First-principles data

[SevenNet-0 (machine-learned potential)] monoclinic Cu2In5 (C2/m, #12) (remark: doubtful: it relaxed to a cell whose proportions differ from the given one's by over 8%): lowest optical phonon at the zone centre (negative if imaginary) = 14.06 cm⁻¹
[SevenNet-l3i5 (machine-learned potential)] trigonal Mn3Pb3Se5Te (P3m1, #156): lowest optical phonon at the zone centre (negative if imaginary) = 25.40 cm⁻¹
[GGA-PBEsol] tetragonal Au7Pt (I4/mmm, #139): lowest optical phonon at the zone centre (negative if imaginary) = 64.40 cm⁻¹
[r²SCAN] rhombohedral Cu3NO3Se (R3c, #161): lowest optical phonon at the zone centre (negative if imaginary) = 43.50 cm⁻¹
[PET-OMAD-S (machine-learned potential)] rhombohedral TiSn3S6Se2 (R-3m, #166): lowest optical phonon at the zone centre (negative if imaginary) = 49.99 cm⁻¹
[PET-OMat-S (machine-learned potential)] tetragonal V5Ru4Pt (P4/mmm, #123): lowest optical phonon at the zone centre (negative if imaginary) = 55.91 cm⁻¹
[PET-OMAD-S (machine-learned potential)] monoclinic Ta2Nb4As3Bi3 (Cm, #8): lowest optical phonon at the zone centre (negative if imaginary) = 64.85 cm⁻¹
[GGA-PBEsol] Nb2VCr (P4/mmm): lowest optical phonon at the zone centre (negative if imaginary) = 117.0 cm⁻¹
[SevenNet-0 (machine-learned potential)] rhombohedral Pb2Hf7O16 (R-3, #148): lowest optical phonon at the zone centre (negative if imaginary) = 51.62 cm⁻¹
[GGA-PBEsol] orthorhombic ZrRu6Si5 (Cmmm, #65): lowest optical phonon at the zone centre (negative if imaginary) = 84.43 cm⁻¹
[MACE-MPA-0 (machine-learned potential)] monoclinic ZrV2Te4 (Cm, #8): lowest optical phonon at the zone centre (negative if imaginary) = 63.08 cm⁻¹
[MACE-MPA-0 (machine-learned potential)] rhombohedral MgHg5Se6 (R3, #146): lowest optical phonon at the zone centre (negative if imaginary) = 21.07 cm⁻¹
[PET-MAD-S 1.6 (machine-learned potential)] B7Bi3As2Sb2 (R3m): lowest optical phonon at the zone centre (negative if imaginary) = 42.03 cm⁻¹
[N12] hexagonal AuRhO2 (P6_3/mmc, #194): lowest optical phonon at the zone centre (negative if imaginary) = 69.34 cm⁻¹
[MACE-MPA-0 (machine-learned potential)] rhombohedral CrV2NbN4 (R3m, #160): lowest optical phonon at the zone centre (negative if imaginary) = 39.55 cm⁻¹
[HSE] orthorhombic FePt2Mn (Pmmm, #47) (remark: not the ground state; doubtful: it relaxed to a cell whose proportions differ from the given one's by over 8%): lowest optical phonon at the zone centre (negative if imaginary) = 92.94 cm⁻¹